DFT results

* orthorhombic Ti₂ZnGe₃ (Amm2, no. 38), (010) surface, 7.3 Å thin film: AM05 (remark: doubtful: it includes the strain energy of another functional's geometry) surface energy 2.2 J/m²
* AgIn8 (I4/mmm), (110) surface, 13.9 Å film: r2SCAN+SOC surface energy 0.4 J/m²
* rhombohedral Ba₂CaAu (R3m, no. 160), (112̄0) surface, 6.7 Å thin film: HISS (remark: doubtful: it includes the strain energy of another functional's geometry) surface energy 0.4 J/m²
* orthorhombic Ti₂Pt₃ (Cmcm, no. 63), (001) surface, 6.9 Å thin film: GGA-PBEsol surface energy 1.8 J/m²
* La4CoBi2 (I4/mmm), (100) surface, 9.9 Å film: HISS (remark: doubtful: it includes the strain energy of another functional's geometry) surface energy 0.7 J/m²
* rhombohedral MoPd₄ (R3̄m, no. 166), (101̄1) surface, 4.7 Å thin film: MACE-MPA-0 (machine-learned potential) surface energy 1.6 J/m²
* orthorhombic Ti₂Pd₃ (Cmcm, no. 63), (010) surface, 7.0 Å thin film: optPBE-vdW (remark: doubtful: it includes the strain energy of another functional's geometry) surface energy 1.7 J/m²
* cubic ScAuZnAl (F4̄3m, no. 216), (110) surface, 6.8 Å thin film: r2SCAN+D3(BJ)-ATM+SOC surface energy 1.3 J/m²
* tetragonal SrRuPF (P4/nmm, no. 129), (100) surface, 4.0 Å thin film: HSE (remark: doubtful: it includes the strain energy of another functional's geometry) surface energy 1.2 J/m²
* Sc2Au3Ag (P4mm), (110) surface, 5.0 Å film: r2SCAN+SOC (remark: doubtful: it includes the strain energy of another functional's geometry) surface energy 1.2 J/m²
* rhombohedral LaPt₄CuGa₂ (R3̄m, no. 166), (112̄0) surface, 8.5 Å thin film: PET-OMat-S (machine-learned potential) surface energy 1.1 J/m²
* monoclinic InGa₂AlO₆ (C2/c, no. 15), (001) surface, 10.4 Å thin film: GGA-PBEsol surface energy 1.4 J/m²
* tetragonal Y₄AgAl₃ (P4/mmm, no. 123), (110) surface, 7.5 Å thin film: GGA-PBEsol surface energy 1.3 J/m²
* LiLuF4 (I41/a), (101) surface, 9.2 Å film: OFR2 (remark: doubtful: it includes the strain energy of another functional's geometry) surface energy 1.1 J/m²
* epsilon-TaN (P6̄2m, no. 189), (101̄0) surface, 7.5 Å thin film: PET-OMat-S (machine-learned potential) surface energy 2.1 J/m²
* tetragonal Sc₂CoSi₂ (P4/mbm, no. 127), (100) surface, 9.1 Å thin film: HSE (remark: doubtful: it includes the strain energy of another functional's geometry) surface energy 1.9 J/m²